Calculated properties

CaYIr, (110) film, about 7 Å thick, with La for the outermost Ca
functional: N12-SX
theoretical electronic band gap: 0.00 eV